DD-r2SCAN run on monoclinic HfO2 (space group P2_1/c), Ba_Hf-Ba_Hf pair, minimum-energy configuration at every charge state (remark: not checked against measurements) finished: min eig(Pij), elastic dipole tensor, q = -4, EF − E_VBM = 0 (positive for expansion) = 13.9 eV, elastic dipole P_mid (intermediate eigenvalue, positive for outward expansion of the crystal), charge -4, EF = VBM = 46.9 eV, maximum principal elastic dipole, charge -4, EF − E_VBM = 0 (positive for expansion) = 51.5 eV
DD-r2SCAN run on 4H-SiC (space group P6_3mc), Ga_Si-Mg_Si pair, minimum-energy configuration at every charge state (remark: the spin is unsure; not checked against measurements) finished: min eig(Pij), elastic dipole tensor, q = -1, EF − E_VBM = 0 (positive for expansion) = 15.2 eV, elastic dipole P_mid (intermediate eigenvalue, positive for outward expansion of the crystal), charge -1, EF = VBM = 15.6 eV, maximum principal elastic dipole, charge -1, EF − E_VBM = 0 (positive for expansion) = 21.3 eV
r²SCAN run on α-Al2O3, La_Al-La_Al pair, minimum-energy configuration at every charge state (remark: the supercell may bias an open shell's anisotropy; not checked against measurements) finished: min eig(Pij), elastic dipole tensor, q = -1, EF − E_VBM = 0 (positive for expansion) = 37.2 eV, elastic dipole P_mid (intermediate eigenvalue, positive for outward expansion of the crystal), charge -1, EF = VBM = 73.0 eV, maximum principal elastic dipole, charge -1, EF − E_VBM = 0 (positive for expansion) = 78.6 eV